Simulation summary

* TaZrC₂ (space group #123): DFT (PBEsol) ab-plane ρ × λ 10.10 10⁻¹⁶ Ω m², ρλ along the c-axis 9.268 10⁻¹⁶ Ω m²
* VAs (space group #194): DFT (PBEsol) ab-plane ρ × λ 17.68 10⁻¹⁶ Ω m², ρλ along the c-axis 15.51 10⁻¹⁶ Ω m²
* TiGa₃ (space group #123): r2SCAN meta-GGA ab-plane ρ × λ 9.675 10⁻¹⁶ Ω m², ρλ along the c-axis 10.80 10⁻¹⁶ Ω m²
* alpha-Zr (space group P63/mmc): DFT (PBE) ab-plane ρ × λ 15.10 10⁻¹⁶ Ω m², ρλ along the c-axis 9.637 10⁻¹⁶ Ω m²
* gamma-TiAl (space group P4/mmm), at 4 GPa: DFT (PBEsol) ab-plane ρ × λ 7.800 10⁻¹⁶ Ω m², ρλ along the c-axis 9.892 10⁻¹⁶ Ω m²
* tetragonal YC₂: DFT (PBEsol) ab-plane ρ × λ 11.60 10⁻¹⁶ Ω m², ρλ along the c-axis 8.024 10⁻¹⁶ Ω m²
* Li (space group #229), (001) in-plane biaxial strain of +1.6%: rev-vdW-DF2 ab-plane ρ × λ 9.423 10⁻¹⁶ Ω m², ρλ along the c-axis 9.322 10⁻¹⁶ Ω m², E_strain -0.411 meV/atom, direction-averaged in-plane stress σip (positive for tension) -0.091 GPa
* B1 YSe, (001) in-plane biaxial strain of -2%: r2SCAN meta-GGA ab-plane ρ × λ 10.27 10⁻¹⁶ Ω m², ρλ along the c-axis 10.78 10⁻¹⁶ Ω m², E_strain 14.87 meV/atom, direction-averaged in-plane stress σip (positive for tension) -5.213 GPa
* Ta₂Mo₂CN (space group #119): r2SCAN meta-GGA ab-plane ρ × λ 12.54 10⁻¹⁶ Ω m², ρλ along the c-axis 11.06 10⁻¹⁶ Ω m², Poisson's ratio from the Hill-averaged bulk and shear moduli 0.269, polycrystalline longitudinal elastic wave velocity vl 6.245 km s⁻¹, vt (polycrystal) 3.513 km s⁻¹, θD from the mean sound velocity 497.9 K
* WP (space group #194): r2SCAN meta-GGA ab-plane ρ × λ 13.48 10⁻¹⁶ Ω m², ρλ along the c-axis 7.141 10⁻¹⁶ Ω m²
* alpha-Ta, biaxially strained by +3% in the (001) plane, cell otherwise fixed: optB88-vdW ab-plane ρ × λ 4.506 10⁻¹⁶ Ω m², ρλ along the c-axis 4.215 10⁻¹⁶ Ω m², E_strain 42.10 meV/atom, direction-averaged in-plane stress σip (positive for tension) 11.25 GPa
* Ru₂AlSi (space group #123), 1/1 SL: r2SCAN meta-GGA ab-plane ρ × λ 9.095 10⁻¹⁶ Ω m², ρλ along the c-axis 10.30 10⁻¹⁶ Ω m², Poisson's ratio from the Hill-averaged bulk and shear moduli 0.273, polycrystalline longitudinal elastic wave velocity vl 7.176 km s⁻¹, vt (polycrystal) 4.013 km s⁻¹, θD from the mean sound velocity 569.8 K
* RuCuAl₂ (space group #123): DFT (PBE) ab-plane ρ × λ 12.38 10⁻¹⁶ Ω m², ρλ along the c-axis 12.37 10⁻¹⁶ Ω m²
* B11 TiAu (space group P4/nmm): DFT (PBEsol) ab-plane ρ × λ 11.29 10⁻¹⁶ Ω m², ρλ along the c-axis 25.89 10⁻¹⁶ Ω m²
* NiAs-type SnCu (space group #194): r2SCAN meta-GGA ab-plane ρ × λ 8.619 10⁻¹⁶ Ω m², ρλ along the c-axis 10.18 10⁻¹⁶ Ω m²
* Y2C (space group R-3m), +3% uniaxial strain along [0001]: r2SCAN meta-GGA ab-plane ρ × λ 15.29 10⁻¹⁶ Ω m², ρλ along the c-axis 52.30 10⁻¹⁶ Ω m², E_strain 6.885 meV/atom, applied uniaxial stress (σ > 0 for tension) 2.984 GPa